With DFT-HSE06, we obtain for the Ge_Al defect in NbAuAl (space group No. 187) (1 of 12 replaced) a density of states within about 0.4 eV of the Fermi level of 0.461 states/eV per atom.
With rVV10, we obtain for a sheet of HfSeTe (space group C2/m) (3 layers) a work function of 4.99 eV.